hexagonal Rh₄Mn₃O₁₁H (P6̄m2)
functional: DFT-r2SCAN
bulk modulus: 224 GPa

triclinic Tc₂Nb₄O₁₅ (P1̄)
functional: DFT-r2SCAN
crystal density: 5.41 g/cm3
E_compound − E_competing phases: 33 meV atom⁻¹
cohesive energy E_c: 6.26 eV/atom